Task: estimate the GGA-PBE result for the (100) surface of BaBiO2Br (I4mm) (8.1 Å film) (remark: doubtful: it includes the strain energy of another functional's geometry).
Answer: E_surf 0.46 J m⁻²

Task: estimate the r²SCAN result for the (010) facet of C5HfTa2V2 (Immm) (8.8-Å-thick slab) (remark: doubtful: it includes the strain energy of another functional's geometry).
Answer: E_surf 1.39 J m⁻²

Q: What does MACE-MPA-0 (machine-learned potential) give for the (110) facet of CoCuNi (Imm2) (10.1-Å-thick slab)?
A: The E_surf is 1.68 J m⁻².

Task: estimate the SCAN result for the (001) facet of barium tellurite (P21/m) (13.5-Å-thick slab) (remark: doubtful: it includes the strain energy of another functional's geometry).
Answer: E_surf 0.22 J m⁻²

Task: estimate the MACE-MPA-0 (machine-learned potential) result for the (100) facet of AsLiSiZr (P4/nmm) (7.3-Å-thick slab).
Answer: E_surf 1.43 J m⁻²

Q: What does PET-OMat-S (machine-learned potential) give for the (001) surface of rock-salt LaTe (Fm-3m) (19.5 Å film)?
A: The E_surf is 0.33 J m⁻².

Q: What does GGA-PBEsol give for the (0001) facet of hexagonal potassium antimonide (21.4-Å-thick slab)?
A: The E_surf is 0.20 J m⁻².

Q: What does WC give for the (010) facet of C3Hf2Ti (Immm) (4.5-Å-thick slab) (remark: doubtful: it includes the strain energy of another functional's geometry)?
A: The E_surf is 2.06 J m⁻².